the (111) L12 Cu3Zn surface (4.2 Å film) was studied in PBEsol (remark: doubtful: the k-mesh, or the interpolation on it, may be too coarse), where its density of states within about 0.2 eV of the Fermi level equals 0.378 states/eV per atom.
Within TASK, a sheet of ZrSe2Cl2 [C2/m] (2 layers) is found to have an ionization potential of 6.08 eV.
Within vdW-DF-cx, Au-site Ag (Ag_Au) (5-fold site) in Ba2Au3CuAs4 [C222] (1 in 9) is found to have a density of states within about 0.4 eV of the Fermi level of 0.365 states/eV per atom.
Cl-site Se (Se_Cl) in a sheet of lithium hafnium chloride (1 in 24) was studied in PBEsol, where its electron affinity equals 6.31 eV.
Within vdW-DF-C09, the (100) KMnTe2 surface [I-4m2] (6.4 Å film) (remark: doubtful: it includes the strain energy of another functional's geometry) is found to have a surface energy of 0.60 J/m².
Mg-site Cu (Cu_Mg) in LiNbO3-type magnesium titanate (1 in 8) was studied in r2SCAN, where its net spin moment of the cell equals 0.999 μB and its largest spin moment on one atom equals 0.668 μB.
A neutral vacant Cu site (Va_Cu) (11-fold site) in Ni2Cu7 [P-62m] (27-atom cell, Ni-rich) was studied in PBEsol, where its formation energy equals 1.00 eV.
Within r2SCAN, the (010) MoPt5 surface [Cmmm] (17.7 Å film) is found to have a work function of 5.19 eV.
the (100) Fe2Co3Ni2 surface [C2/m] (3.8 Å film) was studied in TM, where its density of states within about 0.2 eV of the Fermi level equals 0.957 states/eV per atom, its spin polarisation near the Fermi level equals -64.38 % and its largest spin moment on one atom equals 3.038 μB.
Within PET-MAD-S 1.6 (machine-learned potential), YSc5N6 [P2/m] is found to have a bulk modulus of 183 GPa.
Within r2SCAN, the (010) BaLaAgS3 surface [P21/m] (6.4 Å film) is found to have an ionization potential of 4.40 eV.
Within r2SCAN-L, Na substituting for Pb in PbSe2 [I4/mcm] (1 in 8) is found to have a substitution energy of -0.81 eV.
Within r2SCAN, Ti3PdNi2 [P4/mmm] is found to have a formation energy of -0.39 eV per atom.
the (001) beryllium diphosphide surface [P41212] (8.5 Å film) was studied in MGGAC, where its electron affinity equals 4.07 eV.
Within PBEsol, a neutral vacant Ca site (Va_Ca) (3-fold site) in Ca5SbP2 [I4/mcm] (32-atom cell, from the pure elements) is found to have a formation energy of 2.02 eV.
Within HSE06, the (110) surface of TaNbWMo [P4mm] (11.3 Å film) is found to have a density of states within about 0.2 eV of the Fermi level of 0.661 states/eV per atom.
Within HSE06, the (100) CsBi2F7 surface [Cmmm] (14.5 Å film) is found to have a mean distance to the nearest neighbour of 2.352 Å, a distance between the film's outermost nuclei of 13.78 Å and a shortest distance between two atoms of 2.140 Å.
the (100) Rh2Si surface [Pnma] (10.7 Å film) was studied in PBEsol, where its density of states within about 0.2 eV of the Fermi level equals 0.807 states/eV per atom.
Within HSEsol, the (11-20) surface of Ti2Ru3Sb2 [R3m] (10.9 Å film) is found to have a calculated smallest direct gap of 0.400 eV.
A sheet of InGeS3 [P-31m] (1 layer) was studied in r2SCAN+D3(BJ), where its electron affinity equals 4.40 eV.
Within r2SCAN, Sc3AsTe [P21/m] is found to have a density of states within about 0.2 eV of the Fermi level of 0.751 states/eV per atom.
the (100) Sc2Au2Zn3 surface [C2/m] (8.8 Å film) was studied in r2SCAN+rVV10, where its work function equals 3.80 eV.
A neutral Zn vacancy (next to 8 Hf, 2 Mn and 4 Zn) in Hf6MnZn5 [Immm] (24-atom cell) was studied in PBEsol, where its mean outward shift of the defect site's first shell of neighbours equals -0.040 Å and its largest shift of a host atom equals 0.120 Å.
Within AM05, Au-site Zn (Zn_Au) (6-fold site) in LaAu5 [P6/mmm] (3.33% Zn) is found to have a density of states within about 0.4 eV of the Fermi level of 0.542 states/eV per atom.
the (101) V5Pt4Ni surface [P4/mmm] (7.9 Å film) was studied in PBEsol, where its density of states within about 0.2 eV of the Fermi level equals 1.153 states/eV per atom.
Within LDA, the (100) ScAsS surface [P4/nmm] (5.5 Å film) (remark: doubtful: it includes the strain energy of another functional's geometry) is found to have a surface energy of 1.39 J/m².
Within r2SCAN, Ir3Cu2 [R-3m] is found to have a density of states within about 0.4 eV of the Fermi level of 0.854 states/eV per atom.
the (001) Ba2Pb surface [Pnma] (10.6 Å film) was studied in r2SCAN, where its work function equals 2.20 eV.
Within PBEsol, Rh-site Fe (Fe_Rh) in Hf2RhAl3 [R-3m] (1 in 4) is found to have a substitution energy of 1.45 eV.
Cd-site Ga (Ga_Cd) (next to 3 S and 1 Se) in Cd2Zn3SSe4 [R3m] (1 in 8) was studied in PET-OMAD-S+D3(BJ) (machine-learned potential), where its substitution energy equals 0.23 eV.
A sheet of CaTlSCl [R3m] (1 layer) was studied in rev-vdW-DF2 (remark: doubtful), where its electron affinity equals 4.32 eV.
the (010) CuAlSeTe surface [Cc] (16.3 Å film) was studied in HSE06, where its calculated smallest direct gap equals 2.428 eV.